First-principles data

We ran DFT-PBE on NbTa2CN2 (Amm2, No. 38) and found that its DOS near E_F (about ±0.2 eV) is 0.239 states/eV per atom. When CrMoC2 (P-3m1, No. 164) is calculated with LAK, the DOS near E_F (about ±0.2 eV) is 0.437 states/eV per atom and the mean Fermi velocity ⟨v_F⟩ is 2.878 10⁵ m/s. When CuNaH2O2 (C2, No. 5) is calculated with DFT-r2SCAN (remark: doubtful), the DOS near E_F (about ±0.2 eV) is 0.033 states/eV per atom. We ran PBE+U on InFe2Tm (Fm-3m, No. 225) and found that its DOS near E_F (about ±0.2 eV) is 2.532 states/eV per atom, its mean Fermi velocity ⟨v_F⟩ is 1.311 10⁵ m/s, its DOS spin polarization near E_F is -79.74 % and its highest spin magnetic moment among all atomic sites is 2.386 Bohr magnetons. When Ta2AsP (Imm2, No. 44) (-0.5% uniaxial strain along [010]) is calculated with r²SCAN+rVV10, the DOS near E_F (about ±0.2 eV) is 0.125 states/eV per atom. We ran DFT-PBEsol on InIrTh (P-62m, No. 189) and found that its DOS near E_F (about ±0.2 eV) is 0.688 states/eV per atom. When CuZrSi2 (P4/nmm, No. 129) is calculated with DFT-PBE, the DOS near E_F (about ±0.2 eV) is 0.397 states/eV per atom. We ran PW91 on MgReSbBi (I4/mmm, No. 139) (on the lattice of LiReSbBi) (remark: doubtful) and found that its DOS near E_F (about ±0.2 eV) is 0.830 states/eV per atom. When Ru2CaSrO6 (I-42m, No. 121) (+1.5% uniaxial strain along [100]) is calculated with DFT-PBE, the DOS near E_F (about ±0.2 eV) is 0.481 states/eV per atom, the DOS spin polarization near E_F is -44.48 %, the highest spin magnetic moment among all atomic sites is 1.326 Bohr magnetons, the energy relative to the unstrained structure is 1.294 meV atom⁻¹ and the uniaxial stress σ (positive in tension) is 2.389 GPa. We ran DFT (LDA) on Ni6GeSi2 (P-62m, No. 189) and found that its DOS near E_F (about ±0.2 eV) is 0.387 states/eV per atom. We ran DFT-r2SCAN on Sn5Ge3 (Cm, No. 8) (Cm order with 62% unlike pairs) and found that its DOS near E_F (about ±0.2 eV) is 0.041 states/eV per atom and its energy relative to the Cm ordering with 75% unlike pairs is 0.667 meV atom⁻¹. We ran TPSS on Zn3SSe2 (Immm) and found that its DOS near E_F (about ±0.2 eV) is 0.229 states/eV per atom.